Simulation summary

| formula | space group | system | theory | remark | result |
|---|---|---|---|---|---|
| monoclinic AsP$_3$Se$_6$ | Cm, monoclinic | - | PET-OMat-S+D3(BJ) (machine-learned potential) | - | highest Γ-point phonon frequency of the simulation cell 380.2 cm⁻¹ |
| RuRhPt2Al4 | P4mm | (110) surface, 10.9 Å film | HSE06 | doubtful: it includes the strain energy of another functional's geometry | surface energy γ 1.68 J m⁻² |